Task: estimate the hybrid DFT (HSE06) result for AuCu4Zn4 (I4/mmm).
Answer: calculated band gap 0.0 eV

Task: estimate the hybrid DFT (HSE06) result for the Hf<sub>6</sub>Sn<sub>2</sub>Zn (10-10) surface (P-62m) (13.2-Å-thick slab).
Answer: calculated band gap 0.0 eV

Measurements on bulk Ag3Sn (Pmmn) find a band gap of 0 eV (a metal, no gap).
Task: estimate the DFT (LDA) result for the Ag<sub>3</sub>Sn (100) surface (I4/mmm) (6.3-Å-thick slab).
Answer: calculated band gap 0.0 eV

Q: What does DFT (PBEsol) give for the CoCu<sub>4</sub>Pt (11-20) surface (P-3m1) (7.8-Å-thick slab)?
A: The calculated band gap is 0.0 eV.

Q: What does hybrid DFT (HSE06) give for a (101) film of GeZr<sub>2</sub> (ca. 10 Å thick, outermost germanium exchanged for silicon)?
A: The calculated band gap is 0.0 eV.

Task: estimate the hybrid DFT (HSE06) result for CsCl-type LuCd (Pm-3m).
Answer: calculated band gap 0.0 eV

Task: estimate the HSE12s result for the (010) surface of HfPdSi (P21/m) (3.9 Å film).
Answer: calculated band gap 0.4 eV

Task: estimate the HSE06+D3 result for a sheet of Sc2BiSbTe6 (Cm) (1 layer).
Answer: calculated band gap 1.3 eV

Task: estimate the hybrid DFT (HSE06) result for the CdPb<sub>2</sub>S<sub>2</sub>Se (010) surface (P1) (8.4-Å-thick slab).
Answer: calculated band gap 1.8 eV

Q: What does DFT (LDA) give for the Au<sub>6</sub>Mg<sub>2</sub>Pd (010) surface (C2/m) (7.9-Å-thick slab)?
A: The calculated band gap is 0.0 eV.

Task: estimate the DFT (r2SCAN) result for a (110) film of Cu<sub>4</sub>MnPd<sub>4</sub> (~11 Å thick, indexed on the ordered crystal's axes, outermost Cu replaced by Ag).
Answer: calculated band gap 0.0 eV

Task: estimate the DFT (PBEsol) result for MoV<sub>5</sub> (Cmmm).
Answer: calculated band gap 0.0 eV

Q: What does HSE12s give for the CGeSiSn (010) surface (Pmm2) (9.4-Å-thick slab)?
A: The calculated band gap is 0.0 eV.

Task: estimate the DFT (PBEsol) result for Ge<sub>2</sub>Hf<sub>2</sub>Ta (P4/mbm).
Answer: calculated band gap 0.0 eV

Task: estimate the DFT (PBEsol) result for WCu4 (C2/m).
Answer: calculated band gap 0.0 eV

Task: estimate the HSE12 result for the Al<sub>2</sub>PdZr<sub>2</sub> (100) surface (P4/mbm) (12.9-Å-thick slab).
Answer: calculated band gap 0.0 eV

Q: What does hybrid DFT (HSE06) give for a (100) film of CoPt<sub>2</sub>Zr (approximately 8 Å in thickness, {110}-oriented in the parent tetragonal frame, nickel in place of the outermost cobalt)?
A: The calculated band gap is 0.0 eV.

Task: estimate the hybrid DFT (HSE06) result for the Au<sub>3</sub>Hf<sub>2</sub>Rh (110) surface (P4mm) (7.4-Å-thick slab).
Answer: calculated band gap 0.0 eV

Task: estimate the optB88-vdW result for BaAg2Ga3 (P6/mmm).
Answer: calculated band gap 0.0 eV

Task: estimate the HSE12s result for the Cl<sub>6</sub>Cs<sub>2</sub>FeLi (110) surface (Fm-3m) (14.1-Å-thick slab) (remark: not the ground state).
Answer: calculated band gap 3.2 eV

Q: What does vdW-DF-C09 give for the CaIrP (110) surface (I4<sub>1</sub>md) (11.7-Å-thick slab)?
A: The calculated band gap is 0.0 eV.

Q: What does BEEF-vdW give for C<sub>4</sub>Nb<sub>2</sub>TiW (R3m)?
A: The calculated band gap is 0.0 eV.

Q: What does DFT (PBEsol) give for the ordered Ga<sub>0.5</sub>Al<sub>0.5</sub>N (100) surface (Pca2<sub>1</sub>) (5.4-Å-thick slab)?
A: The calculated band gap is 2.2 eV.

Q: What does PBE0 give for BaGa<sub>4</sub>SrTe<sub>8</sub> (C222)?
A: The calculated band gap is 1.8 eV.